Calculated properties

Mn_Al substitutional defect at the Σ7 (321)[-111] symmetric tilt GB in RuAl (CsCl type), substitutional at the most open Al site, one solute per 1.00 nm² by r²SCAN (remark: not checked against measurements) => energy of the segregated solute minus that of the solute on a substitutional site in bulk RuAl 0.07 eV